Formula & Symmetry & System & Functional & Remark & Result \\
\hline
bare C54-TiSi2(001) & - & reaction [C4H9O3P]H* + HfCl4 → [C4H9O3P]HfCl3* + HCl at a full inhibitor layer of butylphosphonic acid (bound by BuPO3H2 → PC4H10O3* + H*; 3.8 per nm²), 1.57 nm² cell & r2SCAN+rVV10 & not checked against measurements; a chelated product may be lower; the slab has a lower form & reaction energy (from the separated reactants to the adsorbed products) -0.82 eV; reaction energy (from the separated reactants to the separated products) -0.94 eV \\
CH3CNHC* dissociation to CH3CNC* + H* at the (111) surface of rhodium & - & - & rev-vdW-DF2 & this method missed its lab check & activation barrier from the adsorbed reactant 1.31 eV \\
reaction [Ni(H$_{2}$O)$_{6}$]²⁺ + NO$_{3}$⁻ ⇌ [Ni(NO$_{3}$)(H$_{2}$O)$_{5}$]⁺ + H$_{2}$O in aqueous solution & - & ligand, in any protonation state: nitrate & ωB97M-V/SMD//B3LYP-D4 with 12 explicit outer waters & this method missed its lab check; the method's mean absolute error on like measurements is 1.8 log units & log10 of the binding constant at 25 °C 0.9; standard Gibbs energy of reaction at 25 °C -5.2 kJ/mol \\
hafnium nitride HfN & Fm$\bar{3}$m & Co diffusion by exchange with a vacancy, on Hf's site, paired with a vacancy of Hf, rich limits set by the pure elements or spontaneous vacancies, ignoring other compounds & optB86b-vdW on r2SCAN geometries & the same calculation in r2SCAN missed its lab check; diffusion in real samples may be far faster & activation energy of diffusion with equilibrium vacancies (Hf-rich) 4.67 eV; activation energy of diffusion with equilibrium vacancies (N-rich) 3.01 eV \\
a-In–Ga–Zn–O with cation ratio In:Ga:Zn = 5:1:6 & - & O atom (bonded to 1 Ga and 2 Zn; 3.47 Å from the defect) at an O vacancy (charge 0; the missing O was bonded to 1 In and 3 Zn; nearest metals In at 1.5 Å, Zn at 1.8 Å, Zn at 1.9 Å, Zn at 2.6 Å and Zn at 3.0 Å) & r2SCAN & not checked against measurements; a learned potential made the glass; with the core hole its sign may differ & initial-state O 1s binding-energy shift (relative to its element's mean in the defect-free film) -0.21 eV; initial-state O 1s binding-energy shift (relative to the same atom without the defect) 0.00 eV \\
hydroxylated α-Al$_{2}$O$_{3}$(0001) surface with 15.3 bridging OH groups per nm² & - & band of the Al-O stretch of OH bonded to two Al (mixed with the motion of the slab's own bonds; one mode per cell) at the reacting site before the step O-HfCl3* + H2O → O-HfCl2(OH)* + HCl (earlier: HfCl4 binds at O-H and loses Cl as HCl), 1.4 nm² cell & r2SCAN+rVV10 & not checked against measurements; less sure, as it couples to atoms that were held & infrared intensity (per cell, field normal to the surface) 6.5 km/mol \\
α-quartz SiO$_{2}$ & P3$_{2}$21 & C$_{\mathrm{O}}$–Ga$_{\mathrm{Si}}$ pair, charge -1, spin 1, about C1 symmetry, nucleus: Ga with 3 O at 1.81 to 1.82 Å and 1 C at 1.89 Å, part of the defect, 1.89 Å from the atom with the most spin & HSE06 & the isotropic part lacks core polarization & principal ⁶⁹Ga hyperfine value (smallest in size) -82.6 MHz; principal ⁶⁹Ga hyperfine value (middle in size) -90.3 MHz; principal ⁶⁹Ga hyperfine value (largest in size) -101 MHz \\
gaseous GaMe2(CF3) & - & name: dimethyl(trifluoromethyl)gallium & ωB97X-D3(BJ) & - & shortest Ga-C distance (center to ligand) 1.953 Å; longest Ga-C distance (center to ligand) 2.040 Å; smallest C-Ga-C angle 115 degrees; largest C-Ga-C angle 131 degrees \\
Si(111), with one H on each top Si atom & - & etch step (*Si)2Si(OH)2 + H2O(g) → (*Si)Si(OH)3 + *SiH (H2O breaking the Si-Si back bond; once the site has reacted with 1 H2O), 1.15 nm² cell & HSE06-D3(BJ)//r2SCAN+rVV10 with a CCSD(T) cluster correction & r2SCAN+rVV10 missed its lab check on barriers & activation barrier (from the adsorbed state) 1.46 eV; transition-state energy (relative to the separated reactants) 1.04 eV; reverse barrier 1.76 eV \\
low-density a-InGaZnO$_{4}$ (ρ = 4.75 g/cm³) & - & O atom (bonded to 1 In, 1 Ga and 1 Zn; 2.70 Å from the defect) at an O vacancy holding two H (charge +2; as one H on metal and a hydroxyl; the missing O was bonded to 2 In and 1 Zn; nearest metals In at 2.0 Å, Zn at 2.5 Å, Zn at 2.8 Å, Zn at 3.7 Å and Ga at 4.0 Å) & r2SCAN & such values missed their lab check; a learned potential made the glass; includes a lasting rearrangement of the glass & quadrupole coupling C_Q of ¹⁷O 4.76 MHz; field-gradient asymmetry η 0.70 \\
gaseous ethylmethylamine (HNEtMe) & - & C atom (bonded to 2 H, N and C), isolated molecule & RPBE ΔSCF on r2SCAN+rVV10 geometries & - & core-level C 1s binding energy (from the vacuum level, calibrated to one measured line) 291.26 eV; core-level C 1s binding-energy shift (relative to C bonded to 4 H in gaseous CH4) 0.42 eV \\
IrH(PF$_{3}$)* → IrH* + PF$_{3}$* on Ir(111) & - & - & r2SCAN+rVV10//rev-vdW-DF2 & the same calculation in rev-vdW-DF2 missed its lab check; an earlier saddle may be higher & activation barrier from the adsorbed reactant 0.68 eV \\
a-In–Ga–Zn–O with cation ratio In:Ga:Zn = 3:1:2 & - & In atom (neighbours O at 2.04, 2.05, 2.10, 2.21 and 2.30 Å; nearest metal In at 3.06 Å; 2.0 Å from the defect) at an O vacancy (charge +2; the missing O was bonded to 4 In; nearest metals In at 2.0 Å, In at 2.3 Å, In at 2.4 Å, In at 2.4 Å and Ga at 3.3 Å) & HSE06 on r2SCAN geometries & such values missed their lab check, which had only other elements; a learned potential made the glass; includes a lasting rearrangement of the glass & quadrupole coupling C_Q of ¹¹⁵In -216 MHz; field-gradient asymmetry η 0.15 \\
the gas-phase reaction WOF → WF + O & - & - & rev-vdW-DF2//PBE0-D3(BJ) & not checked against measurements & reaction enthalpy at 298 K 802.8 kJ/mol \\
amorphous Si3N4 with 4.3 NH2 and 4.3 NH per nm² & - & MoF6 adsorbed, 1.16 nm² cell, gas at 10 Pa & transition-state theory on rev-vdW-DF2//r2SCAN+rVV10 & not checked against measurements; one patch of a glass that a learned potential made; the slab has a lower form & log10 of the equilibrium fractional coverage by the intact molecule, ignoring reactions (250 °C) -5.5 \\
a-In–Ga–Zn–O with cation ratio In:Ga:Zn = 4:1:1 & - & O atom (bonded to 2 In and 1 Ga; 3.84 Å from the defect) at an O vacancy holding one H (charge -1; as H on metal; the missing O was bonded to 2 In, 1 Ga and 1 Zn; nearest metals Zn at 1.8 Å, In at 1.8 Å, Zn at 2.5 Å, In at 2.7 Å and In at 3.5 Å) & r2SCAN & not checked against measurements; a learned potential made the glass; it may ionize in a larger cell; metals trap two of the electrons, and in HSE06 such forms are almost never as stable as charge +1; without the cell's charged background, about 0.2 eV higher per unit of positive charge; with the core hole its sign may differ & initial-state O 1s binding-energy shift (relative to its element's mean in the defect-free film) 0.10 eV; initial-state O 1s binding-energy shift (relative to the same atom without the defect) 0.14 eV \\
a-HfO$_{2}$ (6.7 OH/nm²) & - & reaction [CH3O3S]* + Hf(NMe2)4 → NMe2* + [CH3O3S]Hf(NMe2)3* (Hf(NMe2)4 = tetrakis(dimethylamido)hafnium) at a full inhibitor layer of methanesulfonic acid (bound by MeSO3H + OH* → CH3SO3* + H2O; 4.2 per nm²), less one molecule per cell,, 1.19 nm² cell, gas at 10 Pa & transition-state theory on HSE06-D3(BJ)//r2SCAN+rVV10 & not checked against measurements; from a constrained structure, not a true saddle; in the adsorbed product the ligand only bridges to the surface; one patch of a glass that a learned potential made; the product can fall back, so it assumes a further step that takes 1 s; the reference layer relaxed to a lower form; with estimated vibrations & log10 of the net rate per site in s⁻¹, ignoring competing reactions (150 °C) -15.5; log10 of the net rate per site in s⁻¹, ignoring competing reactions (250 °C) -16.5; log10 of the net rate per site in s⁻¹, ignoring competing reactions (350 °C) -17.2 \\
gaseous WH2Cl4 & - & name: tetrachlorodihydridotungsten & PBE0-D3(BJ)//ωB97X-D3(BJ) & not checked against measurements & vertical ionization energy 10.07 eV; adiabatic ionization energy (the cation is rearranged) 7.62 eV; vertical electron affinity 2.97 eV; adiabatic electron affinity 3.30 eV; anion vertical detachment energy 3.61 eV \\
gas-phase DEA pathway of CHF$_{2}$CHF with CHF$_{2}$⁻ as the ionic fragment and CHF as the neutral fragment & - & parent molecule: 1,2,2-trifluoroethyl radical & PBE0-D3(BJ)//ωB97X-D3(BJ) & not checked against measurements & thermochemical threshold energy at 0 K 3.48 eV \\
gaseous WCl5(NMe3) & - & - & ωB97M-V//PBE0-D3(BJ) & - & ground-state spin multiplicity 2 \\
TiN & Fm-3m & Mn migration by the vacancy mechanism, on N's site, paired with a vacancy of N & RPBE on r2SCAN geometries & not checked against measurements; activation energies built on it missed their lab check & migration barrier (in all three dimensions) 2.22 eV; top of the highest hop in which the guest moves (above the lowest guest-vacancy pair) 0.37 eV \\
NH$_{2}$O⁻-mediated Si–O bond scission in the SiO$_{2}$ model cluster Si(OSiH$_{3}$)$_{2}$(OH)-OSiH$_{3}$ in water & - & 3 further explicit waters, etchant at 1 mol/L, associative path & ωB97M-V/SMD//B3LYP-D4 & this method missed its lab check & Gibbs energy of the third intermediate relative to the separated reactants (adduct, 25 °C) -12.0 kJ/mol; Gibbs energy of the fourth transition state relative to the separated reactants (Si-O breaks, 25 °C) 24.8 kJ/mol; Gibbs energy of the product complex relative to the separated reactants (25 °C) -13.7 kJ/mol \\
a-In$_{2}$O$_{3}$ & - & O atom (neighbours In at 2.07 Å (which has 5 O), In at 2.10 Å (5 O), In at 2.15 Å (7 O), In at 2.31 Å (5 O); 2.66 Å from the defect) at interstitial H (charge -1; as H on metal; nearest metals In at 1.9 Å, In at 2.0 Å, In at 2.8 Å, In at 2.8 Å and In at 3.1 Å) & HSE06 on r2SCAN geometries & such values missed their lab check; a learned potential made the glass; usually not the lowest form at this charge; includes a lasting rearrangement of the glass & quadrupole coupling C_Q of ¹⁷O -2.50 MHz; field-gradient asymmetry η 0.87 \\
2H-AlN & - & Co$_{\mathrm{Al}}$, in its lowest form at each charge & DD-r2SCAN & not checked against measurements & transition level above valence band (0/-1) 2.55 eV; pressure coefficient of the transition level's height above the valence band (0/-1) 15 meV/GPa; pressure coefficient of the transition level's depth below the conduction band (0/-1) 28 meV/GPa \\
bare Cu(111) surface & - & reaction CHO2* + H2O → HCOOH + OH* at a full inhibitor layer of HCOOH (bound by HCOOH → CHO2* + ½ H2; 6.7 per nm²), 1.48 nm² cell & r2SCAN+rVV10 & this method missed its lab check on layers' densities and losses & transition-state energy (relative to the separated reactants) -0.21 eV; reaction energy (from the separated reactants to the adsorbed products) -0.22 eV; reaction energy (from the separated reactants to the separated products) 0.32 eV; desorption energy of the gaseous product 0.53 eV \\
elementary step cyclo[C(CH$_{2}$CH$_{3}$)CH$_{2}$CH$_{2}$CHCHCH]* → cyclo[C(CH$_{2}$CH$_{3}$)CH$_{2}$CHCHCHCH]* + H* on the Mo(321) surface & - & - & optB88-vdW//rev-vdW-DF2 & the same calculation in rev-vdW-DF2 missed its lab check & activation barrier from the adsorbed reactant 0.51 eV; energy of the transition state relative to the gas-phase reactant -2.33 eV \\
initially bare NiO(100) after substitution of 5.8 O per nm², each by 2 Cl & - & 1.38 nm² cell & rev-vdW-DF2//r2SCAN+rVV10 & a rebuilt layer, which a real surface needn't reach & shift of the vacuum level from the unmodified surface (against the potential deep in the slab) 1.37 eV \\
gas-phase reaction SiEt(NMe2)3 → SiEt(NMe2)2 + NMe2 & - & - & a collision-limit estimate on CCSD(T)//PBE0-D3(BJ) & not checked against measurements & log10 of an upper bound on the high-pressure rate constant in s⁻¹ (200 °C) -24.6; log10 of an upper bound on the high-pressure rate constant in s⁻¹ (300 °C) -16.8; log10 of an upper bound on the high-pressure rate constant in s⁻¹ (400 °C) -11.3 \\
Si–H bond cleavage in SiH$_{3}$-H by F⁻ in aqueous solution & - & 3 further explicit waters, etchant at 1 mol/L, associative path & PBE0-D3(BJ)/SMD//B3LYP-D4 & this method missed its lab check & Gibbs energy of the reactant complex relative to the separated reactants (25 °C) 27.3 kJ/mol; Gibbs energy of the first transition state relative to the separated reactants (Si-F forms, 25 °C) 64.3 kJ/mol; Gibbs energy of the intermediate relative to the separated reactants (adduct, 25 °C) 55.8 kJ/mol; Gibbs energy of the second transition state relative to the separated reactants (Si-H breaks and H transfer, 25 °C) 100.2 kJ/mol; Gibbs energy of the product complex relative to the separated reactants (25 °C) -10.5 kJ/mol \\
gaseous RhCp(NMe3) & - & name: (cyclopentadienyl)(trimethylamine)rhodium & B2GP-PLYP-D3(BJ)//ωB97X-D3(BJ) & not checked against measurements; a ground state's spin is unsure; spin-contaminated; an electronic state is unsure; the ion is at best metastable; a dipole-bound anion wouldn't show in this basis & adiabatic electron affinity -0.53 eV \\
a-In–Ga–Zn–O with cation ratio In:Ga:Zn = 1:4:1 & - & O atom (bonded to 1 In and 2 Ga; 2.93 Å from the defect) at interstitial H (charge -1; as a hydroxyl; nearest metals Ga at 2.4 Å, Ga at 2.4 Å, Ga at 2.5 Å, In at 2.7 Å and In at 2.9 Å) & LAK on r2SCAN geometries & such values missed their lab check; a learned potential made the glass; metals trap two of the electrons, and in HSE06 such forms are almost never as stable as charge +1; includes a lasting rearrangement of the glass & quadrupole coupling C_Q of ¹⁷O 4.55 MHz \\
reaction W((CH3)3CN)2* → W(CH3C(CH2)(CH3)N)((CH3)3CN)* + H* on W(110) & - & - & harmonic transition-state theory on RPBE//rev-vdW-DF2 & a ligand is bound by another atom than usual & log10 of the backward rate constant in s⁻¹ (300 °C, per site at unit coverages) 0.7 \\